{"compound": "GaGe2SbTe5", "space_group": "P3m1, trigonal", "system": "+1% biaxial strain in the (0001) plane", "method": "rev-vdW-DF2", "near-Fermi-level density of states (DOS, window half-width ≈ 0.2 eV) [states/eV per atom]": 0.272, "strain energy [meV/atom]": 1.044, "mean biaxial stress (tension positive) [GPa]": 0.636}